First-principles data

compound & system & method & remark & vacuum level difference between the polar faces (positive minus negative) [eV] \\
\hline
free-standing (111) slab of polar orthorhombic (Pca21) ZrO$_{2}$ with 5 cation layers & c as the polar axis, uptake of 3 H$_{2}$O per surface plus transfer of 1 H⁺ from the positive to the negative surface, cell area 46 Å² & r2SCAN on r2SCAN+rVV10 geometries & not checked against measurements; sensitive to the arrangement of H & -0.43 \\
a free-standing (001) film of 6 cation layers cut from polar orthorhombic (Pca21) HfO2 & polar axis c, in-plane lattice relaxed, with areas as cut, with 1 × (OH⁻ added on the positive face and H⁺ added on the negative face) per 26 Å² cell & LDA on r2SCAN+rVV10 geometries & not checked against measurements; sensitive to the arrangement of H & 0.13 \\
free-standing (111) slab of polar orthorhombic (Pca21) Hf$_{0.5}$Zr$_{0.5}$O$_{2}$ with 5 cation layers & polar axis c, Hf and Zr in alternate planes, in-plane lattice relaxed, with areas as cut, with 1 × (OH⁻ added on the positive face and H⁺ added on the negative face) per 45 Å² cell & r2SCAN on r2SCAN+rVV10 geometries & not checked against measurements; sensitive to the arrangement of H & 0.11 \\